We ran r2SCAN+D3(BJ)-ATM on C18H16N2O4 (P-1) (at 4.5 GPa) and found that its electron effective mass m* is 2.40 mₑ.
We ran hybrid DFT (HSE06) on GdPd2Si2 (I4/mmm) (-4.5% uniaxial strain along [001], other dimensions held) and found that its magnetic moment is 1.4 μB/atom.
When ordered In0.8Al0.2As0.8Sb0.2 (Imm2) is calculated with DFT (r2SCAN), the transverse elastic wave velocity in the polycrystal is 2.360 km/s and the Debye temperature ΘD from the average sound velocity is 256.3 K.
We ran DFT-PBEsol on La2AsTe (P63/mmc) and found that its bulk modulus B0 is 66 GPa.
When Ca2LaYAl4Si4 (C2/m) is calculated with MACE-MPA-0 (machine-learned potential), the V/N is 22 Å^3/atom.
We ran DFT (r2SCAN) on LiReO4 (I41cd) and found that its elastic stiffness c33 is 42.07 GPa, its elastic stiffness c44 is 15.60 GPa, its Voigt-Reuss-Hill Poisson ratio ν_VRH is 0.331, its longitudinal sound velocity vl (polycrystalline) is 3.046 km/s, its transverse elastic wave velocity in the polycrystal is 1.531 km/s and its Debye temperature ΘD from the average sound velocity is 208.8 K.
When Pd2CuSn (P4/mmm) is calculated with DFT-PBEsol, the wavenumber of the lowest-lying optical phonon at the Brillouin zone centre (negative if imaginary) is 100.6 cm⁻¹.
We ran AM05 on MoRu2Ni (P4/mmm) (+1.6% uniaxial strain along [100]) and found that its V/N is 13 Å^3/atom.